Computed values

[hybrid DFT (HSE06)] vacancy on the Ge site near the interface of SiO2 and relaxed Si0.25Ge0.75 (001), distance into Si0.25Ge0.75 from interface 2: 2.1 Å, first coordination shell of 2 Ge and 2 Si (remark: one site in one model; the carrier is trapped on other atoms nearby; not converged with the cell's size; this method missed its lab check): ET,vert(0→-1) − EV(Si0.25Ge0.75) = 0.28 eV, E_relax after vertical transition (0 → -1) = 0.14 eV, ET,vert(-1→0) − EV(Si0.25Ge0.75) = 0.04 eV, E_relax after vertical transition (-1 → 0) = 0.11 eV, offset ΔQ of the potential energy minima in the configuration coordinate diagram, 0/-1 = 2.6 amu^½ Å